HSE06 run on SrHfPt intermetallic (space group P4/nmm, no. 129) finished: calculated band gap = 0.0 eV
HSE06 run on CaCl2Cs2I2 (space group I4/mmm, no. 139) (remark: doubtful: it includes the strain energy of another functional's geometry) finished: formation energy per atom = -2.0 eV atom⁻¹
PET-OMat-S (machine-learned potential) run on Ti3Ga2 intermetallic (space group R-3m, no. 166) finished: elastic stiffness coefficient c44 = 57.75 GPa, Poisson's ratio (Hill) = 0.348, longitudinal acoustic velocity (polycrystalline average) = 5.358 km/s, transverse acoustic velocity v_T in polycrystalline form = 2.585 km/s, θ_D from elastic constants = 341.4 K
vdW-DF3-opt2 run on NaBO2 (space group Cmc21), +1.5% uniaxial strain along [010] finished: calculated band gap = 4.1 eV
MACE-MPA-0 (machine-learned potential) run on MgLaScIn (space group Imm2) finished: volume = 27 Å³ per atom
mBEEF run on TaCoNiCu (space group Pmmm), on the lattice of TaRuNiCu finished: DOS near E_F (about ±0.2 eV) = 1.131 states/eV per atom, mean Fermi velocity ⟨v_F⟩ = 1.989 10⁵ m/s, spin polarisation near the Fermi level = 45.68 %, maximum spin magnetic moment on a single atom = 0.642 μB
PET-OMat-S (machine-learned potential) run on lanthanum rhodium antimonide (La2Rh2Sb) (space group Immm, no. 71) finished: formation energy per atom = -0.9 eV atom⁻¹
r2SCAN run on scandium aluminum nitride (ScAlN2) (space group R3m, no. 160), under an applied pressure of 3 GPa finished: volume = 12 Å³ per atom
PBEsol run on HfZrInAl intermetallic (space group P4mm, no. 99) finished: θ_D from elastic constants = 316.1 K
vdW-DF-cx run on rhombohedral bismuth ferrite finished: net spin moment = 0.0 Bohr magnetons per atom [expt.: BiFeO3 (perovskite): saturation moment per atom 0.01 μB (in a saturating field, 5 K, weak ferromagnetism of canted antiferromagnet, epitaxial film, SQUID magnetometry)]
PBEsol run on KNaCdSn (space group F-43m) finished: volume = 27 Å³ per atom
PBEsol run on AgNiZn2 (space group P4/mmm) finished: electron-phonon resistivity at 300 K = 7 μΩ cm